Computed values

Task: estimate the r²SCAN+rVV10 result for a T-phase (P4mm) PbZr0.5Ti0.5O3 (001) layer between two grounded V (001) contacts (16 cation planes thick, ending in (Zr,Ti)O2 below and PbO above, ordered alloy, bcc V strained to fit the film, single domain, polarized away from the top interface, planes counted from the interface that the polarization points away from) (remark: not checked against measurements; the electrode is strained by up to 5.3%; an interface reacted).
Answer: out-of-plane polar cation–anion displacement δ_z in cation plane 13 0.41 Å, out-of-plane polar cation–anion displacement δ_z in cation plane 14 0.29 Å, out-of-plane polar cation–anion displacement δ_z in cation plane 15 0.43 Å and out-of-plane polar cation–anion displacement δ_z in cation plane 16 0.14 Å

Task: estimate the r²SCAN+rVV10 result for a shorted KNbO3 FeCAP (P4mm phase, (001) orientation) with SrO-terminated SrNbO3(001) on both sides (17 cation planes thick, ending in NbO2, cubic perovskite SrNbO3 strained to fit the film, started as one domain, polarity named as it started, planes counted from the interface that the polarization points away from) (remark: not checked against measurements; the film split into two opposed domains, so its polarization and field are only means).
Answer: out-of-plane polar cation–anion displacement δ_z in cation plane 13 -0.10 Å, out-of-plane polar cation–anion displacement δ_z in cation plane 14 -0.09 Å, out-of-plane polar cation–anion displacement δ_z in cation plane 15 -0.17 Å, out-of-plane polar cation–anion displacement δ_z in cation plane 16 -0.20 Å and out-of-plane polar cation–anion displacement δ_z in cation plane 17 -0.25 Å